## L12 TiRh3, Sr(Rh), sublattice concentration 1/24
r2SCAN+SOC results
remark: doubtful: it includes the strain energy of another functional's geometry
substitution energy: 3.60 eV

## In2GaP2Sb in Cm, #8, Zn(In) (next to 3 P and 1 Sb), sublattice concentration 1/12
LDA results
remark: doubtful: it includes the strain energy of another functional's geometry
substitution energy: 0.02 eV